LDA run on monoclinic LuYSrF8 [C2] (remark: doubtful: it includes the strain energy of another functional's geometry) finished: ΔE_mix vs. C2/m SrY2F8 and C2/m SrLu2F8 = 0.842 meV/atom